Calculations on SnBaAs2 (I4/mcm, no. 140) with r²SCAN+rVV10 yield a Drude plasma frequency of 0.32 eV, a root mean square (RMS) electron velocity on the Fermi surface of 2.45 ×10⁵ m/s, a smallest principal plasma frequency of 0.27 eV and a plasma frequency along the direction where it is highest of 0.39 eV.
Calculations on Ca7SiN6 (Pbcn, no. 60) with DFT (r2SCAN) yield an E_hull of 0.0 meV/atom, a cohesive energy of 4.59 eV atom⁻¹ and a calculated density of 3.07 g/cm3.
Calculations on ZnAu2PdSc4 (R-3m, no. 166) with DFT (r2SCAN) yield an ε″ (interband, 0.5 eV) of 99, an ε″ (interband, 0.75 eV) of 35, an ε″ (interband, 1 eV) of 16, an ε″ (interband, 1.25 eV) of 9.1, an ε″ (interband, 1.5 eV) of 8.2 and an ε″ (interband, 2 eV) of 7.7.
With DFT (r2SCAN), we obtain for W5Nb5Ta2 (C2/m, no. 12) a 5d-projected local density of states at the Fermi level per eV per tantalum atom of 0.85, a 4d-projected local density of states at the Fermi level per eV per niobium atom of 0.73 and a 5d-projected local density of states at the Fermi level per eV per tungsten atom of 0.57.
With DFT (r2SCAN), we obtain for Au2Ag3Pd (P6/mmm, no. 191) a Drude plasma frequency of 6.31 eV, a root mean square (RMS) electron velocity on the Fermi surface of 9.57 ×10⁵ m/s, a ρ·λ of 12.1 ×10⁻¹⁶ Ω m², a smallest principal plasma frequency of 5.21 eV, a plasma frequency along the direction where it is highest of 8.07 eV and a ρλ along the most favorable axis of 7.38 ×10⁻¹⁶ Ω m².
With r²SCAN+rVV10, we obtain for AuAgO2 (C2/m, no. 12) a splitting of the top two valence bands of 0.37 eV.
With hybrid DFT (HSE06), we obtain for Al2MnI2Br6 (C2/m, no. 12) a calculated E_g of 4.4 eV.
With DFT (r2SCAN), we obtain for Ga2Ag5Ca2 (P4/mmm, no. 123) an electron occupation of the 4d subshell per silver atom of 9.8, a band center ε_4d − E_F of occupied Ag states of -5.16 eV, an electron occupation of the 4s subshell per gallium atom of 1.4, a band center ε_4s − E_F of occupied Ga states of -6.70 eV, an electron occupation of the 4p subshell per gallium atom of 2.8 and a band center ε_4p − E_F of occupied Ga states of -2.69 eV.